Computed values

| Crystal | Symmetry | System | Method | Result |
|---|---|---|---|---|
| HgZn2SSe2 | Pm | neutral O interstitial, 24-atom cell | HSE06 | calculated maximum gap around the Fermi energy 1.819 eV; calculated E_gap (HOMO-LUMO) 1.819 eV |
| Zr₂ZnSi | C2 | Nb at the Zr position (next to 3 Si and 4 Zn), 1/14 substitution | r²SCAN+rVV10 | substitution energy E_sub 0.70 eV |
| CrPd3Cu3 | - | (0001) film, about 11 Å thick (on the ordered crystal's own axes), with Mn for the outermost Cr | r2SCAN | net spin moment 0.65 μB/atom |
| HfZrTi₂N₄ | P4/mmm | neutral N monovacancy (next to 4 Hf and 2 Ti), supercell of 32 atoms | PBEsol | mean density of states in a window of roughly ±0.4 eV centred on EF 0.427 states/eV per atom |